First-principles data

At the DFT (r2SCAN) level, mercury incorporated on the indium sublattice (site 3 of 3) in tetragonal Au<sub>4</sub>In<sub>5</sub>Sn<sub>3</sub> (space group I-42m, No. 121) (with 10% mercury) shows an average bond length at the dopant site (4 nearest neighbors) of 2.954 Å.
According to DFT (r2SCAN), orthorhombic Ba<sub>2</sub>LaRu<sub>6</sub>Sb<sub>6</sub> (space group Fmmm, No. 69) has a volume of 23 Å3/atom.
At the DFT-PBEsol level, the (110) surface of Sc4NiCu3 (space group P4/mmm) (9.0 Å film) shows an electron work function of 3.5 eV.
At the hybrid DFT (HSE06) level, the (110) surface of RuCo2Al3 (space group P4/mmm) (8.2 Å film) (remark: doubtful: the cells may be in different spin or electronic states, so their differences needn't come from the stated change) shows a density of states within about 0.2 eV of the Fermi energy of 0.347 states/eV per atom.